Compound  Case  Functional  Remark  Isotropic ⁴⁷Ti hyperfine coupling a [MHz]  Axial ⁴⁷Ti hyperfine coupling b (A∥ = a + 2b) [MHz]
anatase titanium(IV) oxide  cobalt dopant on a titanium site (Co_Ti), charge -1, spin 2, about Cs symmetry, nucleus: Ti with 6 O at 1.87 to 2.00 Å, 3.78 Å from the atom with the most spin  r²SCAN on HSE06 geometries  hardly checked against measurements for such a metal; in a test radical the isotropic part was over 25% off the all-electron value  -1.22  -0.25